First-principles data

Formula  Space group  Theory  Result
orthorhombic BaCr10O15  Cmce, No. 64  r²SCAN+U  Ba 5p PDOS per atom integrated over occupied states 5.9; Ba 5p-band center vs. VBM (occupied states) -13.94 eV; Cr 3d PDOS per atom integrated over occupied states 4.2; Cr 3d-band center vs. VBM (occupied states) -4.36 eV; O 2p PDOS per atom integrated over occupied states 5.0; O 2p-band center vs. VBM (occupied states) -6.12 eV
hexagonal Ti4GeC2As  P-6m2, No. 187  DFT (r2SCAN)  maximum ρλ over the transport axes 38.9 ×10⁻¹⁶ Ω m²
Sb2OF8  P2/c  r²SCAN + spin-orbit coupling  magnitude of the valence-band spin splitting 0.00 meV; α (VB spin splitting) 0.00 eV Å; SOC-induced conduction-band spin splitting 0.00 meV; k-linear conduction-band spin-splitting coefficient 0.00 eV Å
trigonal BiCoPtO6  P-31c, No. 163  hybrid DFT (HSE06)  theoretical band gap E_g 0.07 eV
Ba2Pd  P63mc  r²SCAN+rVV10  λ at the reflectance dip 460 nm; reflectance at the local minimum of the reflection spectrum 33 %
tetragonal Nb2VZn  P4/mmm, No. 123  DFT (r2SCAN)  Nb 4d PDOS per atom integrated over occupied states 4.5; centre of gravity of the occupied Nb 4d states with respect to the Fermi energy -1.89 eV; V 3d PDOS per atom integrated over occupied states 3.9; centre of gravity of the occupied V 3d states with respect to the Fermi energy -1.31 eV; Zn 3d PDOS per atom integrated over occupied states 9.9; centre of gravity of the occupied Zn 3d states with respect to the Fermi energy -7.25 eV
hexagonal Ba3PtIn3Sn2  P-62m, No. 189  DFT (r2SCAN)  Ba 5p PDOS per atom integrated over occupied states 6.0; centre of gravity of the occupied Ba 5p states with respect to the Fermi energy -13.50 eV; Pt 5d PDOS per atom integrated over occupied states 9.2; centre of gravity of the occupied Pt 5d states with respect to the Fermi energy -2.68 eV; In 5s PDOS per atom integrated over occupied states 1.3; centre of gravity of the occupied In 5s states with respect to the Fermi energy -5.24 eV
orthorhombic La2PtAs  Cmcm, No. 63  r²SCAN+rVV10  optical dielectric constant (real part, 633 nm) 8.7; imaginary permittivity ε″ at 633 nm 16
trigonal AgCrSnCl6  P312, No. 149  hybrid DFT (HSE06)  theoretical band gap E_g 2.07 eV
monoclinic Sr2LaTaO6  C2/m, No. 12  DFT (r2SCAN)  second-order elastic constant C46 -12.2 GPa
tetragonal Ag2CoI4  I-42m, No. 121  r²SCAN+U+rVV10  energy above the convex hull 10 meV/atom; ρ 5.29 g/cm^3; formation enthalpy with spin-orbit coupling -0.246 eV/atom
trigonal Ba3MgGe2O8  P-3m1, No. 164  DFT (r2SCAN)  bulk elastic modulus 94 GPa
orthorhombic Mn8Si2B3  Pmmn, No. 59  DFT (r2SCAN)  E_f -0.32 eV/atom
tetragonal CrCo14Ni  P4/mmm, No. 123  DFT (r2SCAN)  atomic volume 10.9 A^3/atom
orthorhombic NiPt3O6  Cmmm, No. 65  r²SCAN+U  c-axis hole effective mass 0.27 m₀; hole effective mass along the b axis 32 m₀
monoclinic Nb2V3W2  C2/m, No. 12  DFT (r2SCAN)  reflectance at 450 nm 56 %; reflectance at 550 nm 59 %; reflectance at 633 nm 60 %; reflectance at 650 nm 61 %
monoclinic Cs2Cr2O7  C2/c, No. 15  DFT (r2SCAN)  energy separation ΔE to the next valence band 0.00 eV
monoclinic AgSnSe  P21/c, No. 14  r²SCAN+rVV10  optical dielectric constant (real part, 633 nm) 11; imaginary permittivity ε″ at 633 nm 13
monoclinic La4RhPSe2  P2/m, No. 10  r²SCAN+rVV10  color coordinate L* 64; a* coordinate in CIELAB color space 1; CIELAB b* (+ yellow, − blue) -3; C* (CIELAB color) 3
CaPtCd2  Pnma  DFT (r2SCAN)  E_f -0.62 eV/atom
monoclinic Cu2UO2(AsO4)2  C2/m, No. 12  r²SCAN+U  Cu 3d PDOS per atom integrated over occupied states 9.2; Cu 3d-band center vs. VBM (occupied states) -3.29 eV; U 6d PDOS per atom integrated over occupied states 1.7; U 6d-band center vs. VBM (occupied states) -3.19 eV; U 5f PDOS per atom integrated over occupied states 2.6; U 5f-band center vs. VBM (occupied states) -1.60 eV
Ba2NiWO6  Fm-3m  r²SCAN+U  O 2p PDOS per atom integrated over occupied states 5.1; O 2p-band center vs. VBM (occupied states) -1.96 eV
tetragonal Hf2NbZn3  P4/mmm, No. 123  DFT (r2SCAN)  shortest Nb–Zn bond length 2.77 Å; shortest Hf–Zn bond length 2.83 Å
monoclinic Ba5Al2Sn5  C2/m, No. 12  DFT (r2SCAN)  maximum ρλ over the transport axes 125 ×10⁻¹⁶ Ω m²
Au5Zn2In  Cmmm  DFT (r2SCAN)  Au 5d contribution to N(E_F) in states per eV per Au atom 0.061; Zn 3d contribution to N(E_F) in states per eV per Zn atom 0.004; In 5s contribution to N(E_F) in states per eV per In atom 0.088; In 5p contribution to N(E_F) in states per eV per In atom 0.32
monoclinic Nb3NiSi3  C2/m, No. 12  DFT (r2SCAN)  average interband ε₂ between 800 and 2500 nm 40
CsMgVI6  C2  r²SCAN+U+rVV10  density of states effective mass for electrons 2.9 m₀; effective density of states in the conduction band at 300 K 1.3e+20 cm⁻³; spacing of the two lowest conduction bands in the spin channel of the CBM 1.04 eV; opposite-spin CB edge relative to the overall CB minimum 1.34 eV; effective mass of a hole (m*_h) 2.0 m₀; m_dh* 1.9 m₀
cubic YMgCuAg  F-43m, No. 216  DFT (r2SCAN)  average net Bader charge per Y atom 1.61 e; average net Bader charge per Mg atom 1.48 e; average net Bader charge per Cu atom -1.42 e; average net Bader charge per Ag atom -1.67 e
orthorhombic ScInSn  Cmcm, No. 63  DFT (r2SCAN)  second-order elastic constant C44 29.1 GPa; second-order elastic constant C55 66.4 GPa; second-order elastic constant C66 42.7 GPa
VTeSe4  C2/m  r²SCAN+rVV10  V 3d contribution to N(E_F) in states per eV per V atom 0.46; Te 5s contribution to N(E_F) in states per eV per Te atom 0.050; Te 5p contribution to N(E_F) in states per eV per Te atom 0.014; Se 4p contribution to N(E_F) in states per eV per Se atom 0.13
monoclinic Ti6Pt5Cu  C2/m, No. 12  DFT (r2SCAN)  maximum ρλ over the transport axes 18.0 ×10⁻¹⁶ Ω m²
cubic Sr2NF (strontium nitride fluoride)  Fd-3m, No. 227  DFT (r2SCAN)  bulk modulus B 62.0 GPa